| crystal | space group | functional | remark | calculated band gap [eV] | experimental value |
|---|---|---|---|---|---|
| B4Be4H8O20Y4 | P1 | DFT-HSE06 | - | 6.28 | - |
| NaBaAlWO6 | P63mc | DFT-r2SCAN | - | 2.87 | - |
| Ni3PdSb3 | C2/c | r²SCAN+rVV10 | - | 0.00 | - |
| CoO6Sc2Zr | P-1 | r²SCAN+U | - | 3.27 | - |
| Ni2Pd2H | P4/mmm | DFT-PBEsol | - | 0.00 | - |
| cubic CaF2 | - | DFT-r2SCAN | - | 8.03 | band gap = 12.1 eV (bulk) |
| MnRh3Sb4 | P2_1 | r²SCAN+rVV10 | - | 0.00 | - |
| Al4As8GaIn3 | P-42m | DFT-r2SCAN | - | 1.29 | - |
| BeMn3 | I4/mmm | DFT-r2SCAN | - | 0.00 | - |
| La3MoS6 | P2_1/m | HSE06+D3 | - | 1.20 | - |
| Si3As2Se3 | P-1 | r²SCAN+rVV10 | - | 1.38 | - |
| AgCu2S4Sb | I-42m | DFT-HSE06 | - | 0.72 | - |
| B6Be13C2Si3 | P-4m2 | DFT-HSE06 | - | 0.57 | - |
| CaPo4Y2 | P2/c | DFT-HSE06 | - | 1.20 | - |
| NbPO5 | C2 | r²SCANh | - | 3.94 | - |
| Tl3GaSb4 | Pm | r²SCAN+rVV10 | - | 0.00 | - |
| MgZrN2 | I41/amd | DFT-HSE06 | - | 1.60 | - |
| Ba2GeO6Sn | Pnma | DFT-r2SCAN | - | 3.88 | - |
| NiCoMnMo4B7N7SeS7Cl6 | P-3 | DFT-HSE06 | - | 1.58 | - |
| orthorhombic perovskite BiInO3 | Pna2_1 | DFT-HSE06 | - | 4.17 | - |
| FeRhO2(SO4) | C222 | r²SCAN+U+rVV10 | - | 0.90 | - |
| NdNi2O6Sb | P-1 | r²SCAN+U+rVV10 | 4f levels left out | 2.32 | - |
| Cl6HgRe | R3 | DFT-HSE06 | - | 2.49 | - |
| Fe2Au5As3 | I4/mmm | r²SCAN+rVV10 | - | 0.00 | - |